Computed values

| Crystal | Symmetry | Case | Theory | Density of states within about 0.4 eV of the Fermi level [states/eV per atom] |
|---|---|---|---|---|
| Zn₂In₃ | P6₃/mmc | point defect V_Zn×, 30-atom supercell | HISS | 0.334 |